vacancy-ordered double perovskite ZrRb2Cl6 by r2SCAN+rVV10 -> formation energy per atom -2.35 eV per atom
Ag3MgCa4 [P4/mmm], substitutional Li impurity at the Ag site (site 2 of 3), 1 in every 12 substituted by r2SCAN -> cell length a 5.281 Å, lattice parameter c 7.685 Å, mean distance between the dopant and its 14 nearest neighbours 3.542 Å, ΔV_atom/V_atom 1.602 %
Zr3Pd4Sb4 [P1], neutral Pd vacancy (site 3 of 4), 33-atom cell, from the pure elements by PBEsol -> formation energy E_f 1.50 eV
Al8V4Sc [I4/mmm] by TM -> DOS within ~0.4 eV of EF 0.681 states/eV per atom
Ti4Pt3NiGe4 [Amm2], P substituting for Ge (next to 4 Pt), 1 in 8 by PBEsol -> ΔE_sub 0.36 eV
HfTe3 [P21/m] by HSE06+D3(BJ) -> formation energy per atom -0.78 eV per atom
Si4AsN3O2 [P1] by r2SCAN (remark: doubtful: the cell and its end members may not have kept one structure) -> ΔH_mix relative to Si2N2O (Cmc21) and Si2As2O (Cmc21) 192.7 meV/atom
CuCs5Sb2 [R-3m], (11-20) facet, t_film = 9.5 Å by HSEsol -> electron affinity χ 1.73 eV
YTe2 [P4/nmm], neutral Te vacancy (5-fold site), 24-atom cell by HSE06 -> DOS within ~0.4 eV of EF 0.315 states/eV per atom
AlIr3V2 [P4/mmm], (1 1 0) facet, t_film = 5.9 Å by r2SCAN -> mean nearest-neighbour (NN) spacing 2.527 Å, extent of the slab's atomic coordinates along the surface normal 4.742 Å, closest atom–atom distance 2.443 Å
CuPt3Y2 [P63/mmc], (10-10) facet, t_film = 14.1 Å by HSE06 -> workfunction 3.36 eV
C15 NbCr2 [Fd-3m], Zr substituting for Cr, 1 in 16 by HSE06 -> DOS within ~0.4 eV of EF 0.574 states/eV per atom